1. In2O3 in the amorphous phase, H atom (neighbours In at 1.84 Å (which has 6 O), In at 2.02 Å (6 O), In at 2.18 Å (5 O); nearest O at 2.36 and 2.38 Å) at interstitial H (charge -1; as H on metal; nearest metals In at 1.8 Å, In at 2.0 Å, In at 2.2 Å, In at 3.0 Å and In at 3.4 Å): r2SCAN meta-GGA (remark: such values missed their lab check, which had only other elements; a learned potential made the glass; usually not the lowest form at this charge; includes a lasting rearrangement of the glass) quadrupolar coupling C_Q(²H) 0.047 MHz, quadrupolar asymmetry parameter ηQ 0.81
2. bare TiN(100), reaction MoCp2H2 → MoH2(C5H5)* + C5H5* (MoCp2H2 = bis(cyclopentadienyl)dihydridomolybdenum) at a full inhibitor layer of bis(dimethylamino)dimethylsilane (bound by SiMe2(NMe2)2 → SiC4H12N* + C2H6N*; 1.1 per nm²), less one molecule per cell,, 1.78 nm² cell, gas at 10 Pa: transition-state theory on r²SCAN+rVV10 (remark: not checked against measurements; a spectator ligand has slipped on or left its metal; an unconfirmed saddle; its electronic state is in doubt; with estimated vibrations) kB T² d ln k/dT for the reaction from the adsorbed state at 250 °C 1.69 eV, log10 of the first-order pre-exponential factor for reaction of the adsorbed species in s⁻¹ at 250 °C 13.1, log10 of the rate constant from the adsorbed state in s⁻¹ at 250 °C -3.2, base-10 logarithm of the reverse rate coefficient in s⁻¹ at 250 °C -5.4, log10 of the reaction probability at 250 °C -0.9
3. a-GaZnO (Ga:Zn = 2:1), O atom (bonded to 2 Ga and 2 Zn; 3.82 Å from the defect) at interstitial H (charge -1; as a hydroxyl; nearest metals Ga at 2.4 Å, Ga at 2.4 Å, Ga at 2.5 Å, Ga at 2.5 Å and Ga at 2.6 Å): r2SCAN meta-GGA (remark: such values missed their lab check; a learned potential made the glass; metals trap two of the electrons, and in HSE06 such forms are almost never as stable as charge +1) C_Q(¹⁷O) -2.85 MHz, quadrupolar asymmetry parameter ηQ 0.76
4. bare Mo(110), reaction InMe3 → InMe2* + Me* (dissociative adsorption), 1.12 nm² cell: rev-vdW-DF2//r²SCAN+rVV10 (remark: not checked against measurements; other bonds change too) reaction energy with the separated reactants as the zero of energy, to the product -4.00 eV
5. vacuum-separated ZrO2 (011) slab containing 8 cation planes and constructed from the non-centrosymmetric orthorhombic structure (space group Pca2_1), c-axis polarization, per 38 Å² cell: 1 extra Cl⁻ on the positive side, 1 extra H⁺ on the negative side: r²SCAN+rVV10 (remark: not checked against measurements) ECoN in cation layer 1 (numbered from the positive face of the polarization) 5.5, ECoN in cation layer 2 (numbered from the positive face of the polarization) 6.5, ECoN in cation layer 3 (numbered from the positive face of the polarization) 6.8, ECoN in cation layer 4 (numbered from the positive face of the polarization) 6.7, ECoN in cation layer 5 (numbered from the positive face of the polarization) 6.7, ECoN in cation layer 6 (numbered from the positive face of the polarization) 6.7
6. monoclinic HfZrO4 [Pc], oxygen divacancy, polar orthorhombic phase, Hf and Zr in alternate (001) planes, charge -1, spin 1/2, on the O site with 2 Hf and 2 Zr at a mean 2.19 Å and the O site with 2 Hf and 2 Zr at a mean 2.19 Å, about C1 symmetry, nucleus: Hf with 6 O at 2.04 to 2.23 Å, 3.86 Å from the atom with the most spin: PBEsol on HSE06 geometries (remark: hardly checked against measurements for such a metal; this charge is never the stable one; the isotropic part lacks core polarization) isotropic hyperfine coupling constant of ¹⁷⁷Hf 40.2 MHz, dipolar ¹⁷⁷Hf hyperfine coupling constant T (A∥ = a_iso + 2T) 3.66 MHz
7. the reaction Ru(EtCp)(dmpd)* → Ru(cyclo[C(CH2CH3)CCHCHCH])(dmpd)* + H* on Ru(10-15), dmpd: 2,4-dimethylpentadienyl: optB88-vdW//rev-vdW-DF2 (remark: the same calculation in rev-vdW-DF2 missed its lab check; the barrier may be far too high, as the path may not begin at the reactant's lowest pose) activation energy from the adsorbed reactant 1.13 eV, transition-state level on the energy profile, with the gas-phase reactant as zero -3.05 eV
8. hydrogen adatom layer on the silicon-terminated (112) surface of the tetragonal polymorph of MoSi2, lateral cell area: 1.24 nm²: optB88-vdW//rev-vdW-DF2 (remark: not checked against measurements) average formation energy per adsorbate at a coverage of 0.8 nm⁻², relative to gas-phase H2 -0.54 eV, average formation energy per adsorbate at a coverage of 2.4 nm⁻², relative to gas-phase H2 -0.48 eV, average formation energy per adsorbate at a coverage of 4.8 nm⁻², relative to gas-phase H2 -0.39 eV, average formation energy per adsorbate at a coverage of 7.3 nm⁻², relative to gas-phase H2 -0.35 eV, average formation energy per adsorbate at a coverage of 9.7 nm⁻², relative to gas-phase H2 -0.33 eV, average formation energy per adsorbate at a coverage of 12.1 nm⁻², relative to gas-phase H2 -0.25 eV
9. the gas-phase reaction SnMe3(NC4H8) → SnMe3 + NC4H8, NC4H8: pyrrolidino: PBE0-D3(BJ) Sn-N bond length to the leaving ligand in the reactant 2.043 Å, total Wiberg-Mayer bond order to the leaving ligand 0.78, reciprocal of the compliance constant of the bond that breaks 255 N/m, total Bader charge of the departing ligand in the reactant complex -0.57 e, vertical electronic dissociation energy (unrelaxed fragments) 279 kJ/mol
10. monoclinic (P21/c) ZrO2 with Ce on 6.25% of the cation sites, with the dopants filling adjacent cation planes in turn, normal to the polar phase's b axis, stress-free, Zr30Ce2O64 cell: r²SCAN+rVV10 (remark: not checked against measurements) orientationally averaged ε∞ 5.02
11. a-HfO2 with an OH site density of 6.7 sites/nm², reaction O-H* + Hf(NEtMe)4 → O-Hf(NEtMe)3* + HNEtMe (Hf(NEtMe)4 = tetrakis(ethylmethylamido)hafnium) at a full inhibitor layer of bis(dimethylamino)dimethylsilane (bound by SiMe2(NMe2)2 + H* → SiC4H12N* + C2H7N; 1.7 per nm²), surface cell area 1.19 nm², p = 10 Pa: transition-state theory on HSE06-D3(BJ)//r²SCAN+rVV10 (remark: not checked against measurements; a surface atom is drawn up, over an unknown barrier; an unconfirmed saddle; one patch of a glass that a learned potential made; with estimated vibrations) log10 of the net turnover frequency in s⁻¹ at 150 °C, neglecting competing reactions -14.2, log10 of the net turnover frequency in s⁻¹ at 250 °C, neglecting competing reactions -12.6, log10 of the net turnover frequency in s⁻¹ at 350 °C, neglecting competing reactions -11.4
12. amorphous In-Ga oxide (In:Ga = 1:5), H atom (neighbours Ga at 1.64 Å (which has 4 O), Ga at 1.83 Å (4 O); nearest O at 2.41 and 2.60 Å) at an O vacancy holding one H (charge 0; as H on metal; the missing O was bonded to 3 Ga; nearest metals Ga at 1.7 Å, Ga at 1.9 Å, Ga at 2.2 Å, In at 3.1 Å and Ga at 3.4 Å): HSE06 on r²SCAN geometries (remark: not checked against measurements; a learned potential made the glass; this form is never the stable one in HSE06) ¹H isotropic hyperfine coupling constant 11.4 MHz, weakest principal hyperfine coupling to the hydrogen-1 nucleus 9.5 MHz, ¹H A-tensor principal value (middle by absolute value) 10.3 MHz, strongest principal hyperfine coupling to the hydrogen-1 nucleus 14.3 MHz
13. adsorbed MoO2(NH)Br2 on β-phase Mo2N(001) with a mixed Mo–N termination: rev-vdW-DF2 (remark: some starts fell apart, so it may be short-lived) nearest-neighbour distance from adsorbate Mo to surface Mo 2.87 Å, nearest surface Mo distance from adsorbate Br 2.59 Å, nearest surface Mo distance from adsorbate N 1.96 Å, nearest surface Mo distance from adsorbate O 1.93 Å, r_max(Mo–Br), adsorbate-internal bonds 2.87 Å, d(Mo–N) in the adsorbate 1.92 Å
14. gas-phase dissociative electron attachment e⁻ + Ru(acac)2(CO) → Ru(acac)(CO) + acac⁻, acac: acetylacetonato: B2GP-PLYP-D3(BJ)//ωB97X-D3(BJ) (remark: not checked against measurements) thermochemical reaction threshold ΔE(0 K) 1.17 eV
15. one Mo atom on unsupported monolayer h-BN with a hole formed by removing one N and its three neighbours, its 6 rim atoms each bonded to one H, at its adsorption site: r²SCAN+rVV10 net Bader charge of Mo 0.09 e, μ_Mo (Hirshfeld) 5.62 Bohr magnetons, net magnetic moment (spin) 6 Bohr magnetons, distance of closest approach between Mo and B atoms 3.10 Å
16. bare Co(0001), surface Co atom (bonded to 9 Co, and to Cl of the adsorbate; 0.1 Å above the adsorbate-free surface's top heavy atom; one of 3 alike) beside reacted AlMe2Cl (split into CH3Al (on Co), CH3 (on Co) and Cl (on Co)), coverage 1.19 per nm²: PBEsol ΔSCF on r²SCAN+rVV10 geometries (remark: its lab check passed, but had no case like this; its calibration, in a metal, may not carry over; other products may be lower; about the mean of a spin-split line) binding energy of the Co 2p3/2 photoemission line (zero at the Fermi level, calibrated using one measured line) 778.15 eV
17. wurtzite CoO(0001) with 5.7 bridging OH per nm² (a model of cobalt's native oxide), reaction O-H* + HfCp(OMe)3 → O-Hf(C5H5)(OMe)2* + MeOH (HfCp(OMe)3 = (cyclopentadienyl)trimethoxohafnium), 1.40 nm² cell, gas at 10 Pa: transition-state theory on optB88-vdW//r²SCAN+rVV10 (remark: r2SCAN+rVV10 missed its lab check on sticking probabilities; this method nearly closes the oxide's gap) base-10 logarithm of the reverse rate coefficient in s⁻¹ at 250 °C 11.8, log10 of the reaction probability at 250 °C 0.0
18. the gas-phase abstraction Pt(CH3)3Cp + H → Pt(CH2)(CH3)2Cp + H2: PBE0-D3(BJ)//ωB97X-D3(BJ) (remark: the same calculation in ωB97M-V missed its lab check on transition metals' reaction enthalpies) ΔH_rxn at 298 K -12.5 kJ/mol
19. an extra Li atom in amorphous Sc2O3, Fermi level at mid-gap: r2SCAN meta-GGA (remark: not checked against measurements; a learned potential made the glass) ground-state charge state 1 e
20. a-InGaZnO4 at a low density of 5.53 g/cm³, Ga atom (bonded to 4 O; 3.65 Å from the defect) at an O vacancy (charge 0; the missing O was bonded to 3 In and 1 Zn; nearest metals In at 1.7 Å, Zn at 2.0 Å, In at 2.5 Å, In at 2.9 Å and In at 2.9 Å): HSE06 on r²SCAN geometries (remark: such values missed their lab check; a learned potential made the glass) gallium-71 quadrupolar coupling C_Q 13.8 MHz
21. dehydrated a-SiO2 (strained, exposed Si sites, 1.4 free OH nm⁻²), C atom (in CH3; bonded to 3 H, and to Si of the surface) of reacted AlMe2Cl (split into CH3AlCl (on O) and CH3 (on Si)), at a coverage of 0.69/nm²: HSE06 ΔSCF on r²SCAN+rVV10 geometries (remark: not checked against measurements; one small patch, and a learned potential made the glass; the surface is metastable, as it has a lower form; other products may be lower) C 1s XPS chemical shift vs. gas-phase Al(CH3)2Cl (its C bonded to 3 H and Al) 0.63 eV
22. thermal ALD of CoAl on Al/Co-terminated CoAl(110) from Co(EtCp)2, then AlH3(N(CH3)3), doses: 10 Pa for 2 s then 100 Pa for 10 s, with 5 s purges: a mean-field microkinetic model on rev-vdW-DF2 (worse than guessing on published processes) (remark: this model missed its lab check; the model has no sink for the precursor's carbon, so any that stays limits growth; the cycles deposit an excess of the co-reactant's metal, with solid AlN favoured; the co-reactant alone keeps depositing its own metal) net number of Al atoms deposited per unit area per cycle at 100 °C 1.1e+06 atoms/nm², net number of Co atoms deposited per unit area per cycle at 100 °C 0.00 atoms/nm²
23. amorphous mixed oxide of indium, gallium and zinc in the atomic proportions 2:1:1, In atom (with a share of the trapped electrons; neighbours O at 2.17, 2.21, 2.25 and 2.26 Å; nearest metal Ga at 2.75 Å; 1.69 Å from the defect) at an O vacancy (charge 0; the missing O was bonded to 1 In, 1 Ga and 1 Zn; nearest metals Ga at 1.5 Å, In at 1.7 Å, Zn at 2.0 Å, Ga at 3.1 Å and Zn at 3.5 Å): r2SCAN meta-GGA (remark: such values missed their lab check, which had only other elements; a learned potential made the glass) C_Q (e²qQ/h) of ¹¹⁵In 239 MHz, quadrupolar asymmetry parameter ηQ 0.59
24. beta-Si3N4, Re atom occupying a Si lattice site, total magnetic moment 2 μB for q = +1 and 1 μB for q = 0: r2SCAN meta-GGA (remark: such values missed their lab check) emission linewidth at 0 K for electron capture by the +1 charge state 0.46 eV, emission linewidth at 0 K for hole capture by the 0 charge state 0.47 eV
25. reaction IrCl(CO)3* + Si* → Ir(CO)3* + SiCl* on the Ir(111) surface: RPBE//rev-vdW-DF2 (remark: this method puts whole depositions too far uphill) ΔEr (each adsorbed species calculated separately) -1.29 eV
26. the aqueous cleavage of the Si-O bond of Si(OSiH3)(OH)2-OSiH3 (a cluster model of SiO2) by water (helped by ethylenediamine), 3 further explicit waters, etchant at 1 mol/L, associative path: r²SCAN-D4/SMD//B3LYP-D4 (remark: this method missed its lab check) complexation free energy at 25 °C (reactant complex minus separated reactants) -12.7 kJ/mol, free energy of TS1 with respect to the isolated reactants at 25 °C (Si–O formation with 2 H transfers) 33.9 kJ/mol, ΔG of the adduct intermediate with respect to the separate reactants at 25 °C 16.7 kJ/mol, Gibbs energy at 25 °C of the second transition state, where the silicon–oxygen bond breaks, referenced to infinitely separated reactants 43.3 kJ/mol, relative free energy of the product complex (PC) at 25 °C, with the sum of the isolated reactants set to zero -9.9 kJ/mol
27. reactant complex of the gas-phase oxidative addition Ir(acac)(CO) + HCl → IrH(acac)Cl(CO), singlet; acac: acetylacetonate: r²SCAN-D4//ωB97X-D3(BJ) (remark: not checked against measurements) enthalpy change from the free reactants at 298 K -100.5 kJ/mol
28. Hf(OH)3-NH2 + HF2⁻ reaction in water (Hf–N cleavage, cluster model of an oxidized Hf nitride surface), 1 M etchant, 3 more waters treated explicitly, bond from the metal to the incoming group forms first: r²SCAN-D4/SMD//B3LYP-D4 (remark: this method missed its lab check; the change with temperature is unreliable; the metal has fewer neighbors than in many solids, so may react far more easily than its film; the metal may hold too few waters; ωB97M-V's barriers on metals are below measured ones) common logarithm of the transition-state theory (TST) rate per bond per second in 1 molar etchant at 80 °C 5.5
29. H-saturated Ge(100)-2×1 (two H per dimer, one on each Ge), band of the symmetric C-H stretch of CH3 bonded to N (mixed with the C-H stretch of CH2 bonded to C and N; the higher in wavenumber of 2 such; one mode per cell) at the reacting site after the step Ge-H* + Hf(NEtMe)4 → Ge-Hf(NEtMe)3* + HNEtMe, A_cell = 1.3 nm²: DFT (PBEsol) (remark: the product may have lower forms) harmonic frequency 2872 1/cm
30. amorphous In-Ga-Zn oxide (In:Ga:Zn = 2:1:2), O atom (bonded to 2 In, 1 Ga and 1 Zn at 1.84 to 2.33 Å), defect-free, quenched sample 2: LAK on r²SCAN geometries (remark: such values missed their lab check; a learned potential made the glass; the sign means little, as η is near 1) C_Q(¹⁷O) 3.37 MHz
31. Hf on Mo's site in free-standing monolayer 2H-MoSe2: HSE06 hybrid DFT (remark: the spin is unsure; such sites, shapes and spins missed their lab check) M_tot (spin only, q = +1) 3 Bohr magnetons, M_tot (spin only, q = 0) 2 Bohr magnetons
32. cubic diamond (C), interstitial B, 1E20 defects/cc, defect charge -1, free-carrier scattering off: r²SCAN + T-matrix and Boltzmann transport (remark: this method missed its lab check on dopants that give free carriers) average phonon-defect scattering rate at 4 THz due to force-constant changes only 0.29 ns⁻¹, average phonon-defect scattering rate at 6 THz due to force-constant changes only 1.8 ns⁻¹, average phonon-defect scattering rate at 8 THz due to force-constant changes only 7.7 ns⁻¹, average phonon-defect scattering rate at 12 THz due to force-constant changes only 170 ns⁻¹, average phonon-defect scattering rate at 16 THz due to force-constant changes only 130 ns⁻¹, average phonon-defect scattering rate at 24 THz due to force-constant changes only 130 ns⁻¹